DFT results

## beta-trisilicon tetranitride, P dopant on a N site, N site with Si coordination number 3 and average bond distance 1.74 Å, supercell moment 1 μB for charge +1, 0 μB for charge 0, metastable atomic arrangement for charge +1
r2SCAN + one-dimensional multiphonon theory with HSE06 coupling results
remark: one charge is never the lowest (negative U); one vibration describes it poorly; from an extrapolated curve; such values missed their lab check badly, and real capture can be far faster
direct multiphonon capture cross-section at 300 K (hole capture at charge 0): 1.6e-16 cm²

## monoclinic HfO2 (P21/c), interstitial Mo, net spin 1 μB at charge +3 and 2 μB at charge +2, in a metastable form at charge +2
r2SCAN + one-dimensional multiphonon theory with HSE06 coupling results
remark: a lower electronic state was found; other routes probably dominate; such values missed their lab check badly, and real capture can be far faster
direct multiphonon capture cross-section at 300 K (electron capture at charge +3): 7.6e-16 cm²

## elemental silicon, pair made of a substitutional B dopant and a Si vacancy, total spin moment of 0 μB in the +1 charge state and 1 μB in the 0 charge state
r2SCAN + one-dimensional multiphonon theory with HSE06 coupling results
remark: the carrier changes its orbital on the way; a real capture probably passes through an excited state; from an extrapolated curve; other routes probably dominate; such values missed their lab check badly, and real capture can be far faster
direct multiphonon capture cross-section at 300 K (electron capture at charge +1): 2.7e-24 cm²

## aluminium nitride, Zr dopant on an Al site, total spin moment of 0 μB in the +1 charge state and 1 μB in the 0 charge state
HSE06 + one-dimensional multiphonon theory results
remark: the carrier changes its orbital on the way; from an extrapolated curve; other routes probably dominate; such values missed their lab check badly, and real capture can be far faster
direct multiphonon capture cross-section at 300 K (electron capture at charge +1): 5.8e-16 cm²
direct multiphonon capture cross-section at 150 K (electron capture at charge +1): 1.1e-15 cm²
direct multiphonon capture cross-section at 450 K (electron capture at charge +1): 4e-16 cm²
direct multiphonon capture coefficient at 300 K (electron capture at charge +1): 1.2e-08 cm³/s
activation energy of the capture cross-section near 300 K (electron capture at charge +1): -0.02 eV

## α-quartz silicon dioxide, pair made of a B dopant on a Si site and an O vacancy, overall spin moment 0 μB when the defect charge is +1, 1 μB when it is 0, metastable arrangement when it is 0
HSE06 + one-dimensional multiphonon theory results
remark: one vibration describes it poorly; from an extrapolated curve; near or past the s-wave limit, so it only shows fast capture; such values missed their lab check badly, and real capture can be far faster
direct multiphonon capture cross-section at 300 K (electron capture at charge +1): 6.9e-14 cm²
direct multiphonon capture cross-section at 150 K (electron capture at charge +1): 5.9e-14 cm²
direct multiphonon capture cross-section at 450 K (electron capture at charge +1): 7.3e-14 cm²
direct multiphonon capture coefficient at 300 K (electron capture at charge +1): 1.1e-06 cm³/s
activation energy of the capture cross-section near 300 K (electron capture at charge +1): 0.01 eV

## indium gallium zinc oxide (No. 10), pair made of a Sn dopant on a Ga site and a H interstitial, ordered cation arrangement, net magnetization 1 μB (q = +1), 0 μB (q = 0), local-minimum rather than ground-state structure for q = +1
HISS + one-dimensional multiphonon theory with HSE06 coupling results
remark: one charge is never the lowest (negative U); the pair isn't bound at some charges; one vibration describes it poorly; near or past the s-wave limit, so it only shows fast capture; such values missed their lab check badly, and real capture can be far faster
direct multiphonon capture cross-section at 300 K (electron capture at charge +1): 9.4e-13 cm²

## 4H-carborundum, Cd dopant on a Si site, Si_h site, net magnetic moment 1 μB when the charge is -1 and 0 μB when it is -2
r2SCAN + one-dimensional multiphonon theory with HSE06 coupling results
remark: from an extrapolated curve; other routes probably dominate; such values missed their lab check badly, and real capture can be far faster
direct multiphonon capture cross-section at 300 K (hole capture at charge -2): 4.8e-18 cm²

## gallium(III) nitride, Ga-on-N antisite, total spin moment of 2 μB in the 0 charge state and 1 μB in the -1 charge state
DD-r2SCAN + one-dimensional multiphonon theory with HSE06 coupling results
remark: from an extrapolated curve; other routes probably dominate; such values missed their lab check badly, and real capture can be far faster
direct multiphonon capture cross-section at 300 K (electron capture at charge 0): 3.1e-17 cm²

## monoclinic zirconium oxide, S dopant on an O site, O site surrounded by 3 Zr atoms averaging 2.09 Å away, m_tot(q = +2) = 0 μB, m_tot(q = +1) = 1 μB
HISS + one-dimensional multiphonon theory with HSE06 coupling results
remark: it has rearranged away from the named sites; a lower electronic state was found; one charge is never the lowest (negative U); the host also self-traps holes; depends on where the coupling is taken; such values missed their lab check badly, and real capture can be far faster
direct multiphonon capture cross-section at 300 K (hole capture at charge +1): 3.1e-18 cm²

## beta-Ga2O3 (C2/m), Ag on Ga's site, on the Ga site with 6 O neighbours at a mean 2.00 Å, net spin 1 μB at charge -1 and 0 μB at charge -2
HSE06 + one-dimensional multiphonon theory results
remark: the host also self-traps holes; from an extrapolated curve; other routes probably dominate; depends on where the coupling is taken; such values missed their lab check badly, and real capture can be far faster
direct multiphonon capture cross-section at 300 K (hole capture at charge -2): 4.7e-23 cm²
direct multiphonon capture cross-section at 150 K (hole capture at charge -2): 2e-24 cm²
direct multiphonon capture cross-section at 450 K (hole capture at charge -2): 1.5e-21 cm²
direct multiphonon capture coefficient at 300 K (hole capture at charge -2): 2.8e-16 cm³/s
activation energy of the capture cross-section near 300 K (hole capture at charge -2): 0.18 eV

## HfZrO4 (Pc), W on Hf's site, net spin 2 μB at charge -2 and 1 μB at charge -3
HSE06 + one-dimensional multiphonon theory results
remark: one charge is never the lowest (negative U); such values missed their lab check badly, and real capture can be far faster
direct multiphonon capture cross-section at 300 K (electron capture at charge -2): 2.3e-19 cm²
direct multiphonon capture cross-section at 150 K (electron capture at charge -2): 3.8e-22 cm²
direct multiphonon capture cross-section at 450 K (electron capture at charge -2): 3.3e-18 cm²
direct multiphonon capture coefficient at 300 K (electron capture at charge -2): 2e-12 cm³/s
activation energy of the capture cross-section near 300 K (electron capture at charge -2): 0.20 eV

## zinc-blende Si0.5Ge0.5, B interstitial, ordered compound, not a random alloy, M_tot(q = +1) = 0 μB, M_tot(q = 0) = 1 μB, q = +1 in a local, not global, energy minimum
HISS + one-dimensional multiphonon theory with HSE06 coupling results
remark: one charge is never the lowest (negative U); from an extrapolated curve; such values missed their lab check badly, and real capture can be far faster
direct multiphonon capture cross-section at 300 K (hole capture at charge 0): 5.8e-19 cm²